Simulation summary

amorphous SiO2 surface with an OH density of 4.1 nm⁻², reaction O-H* + HfCl4 → O-HfCl3* + HCl at a full inhibitor layer of CF3COOH (bound by CF3COOH + OH* → C2O2F3* + H2O; 3.4 per nm²), less one molecule per cell,, 10 Pa gas pressure, 1.45 nm² cell / transition-state theory on ωB97M-V//r²SCAN+rVV10 (remark: not checked against measurements; one patch of a glass that a learned potential made; the slab has a lower form; with estimated vibrations) / base-10 logarithm of the per-site net rate in s⁻¹ at 150 °C, assuming no competing reactions: 3.7 / base-10 logarithm of the per-site net rate in s⁻¹ at 250 °C, assuming no competing reactions: 3.0 / base-10 logarithm of the per-site net rate in s⁻¹ at 350 °C, assuming no competing reactions: 2.4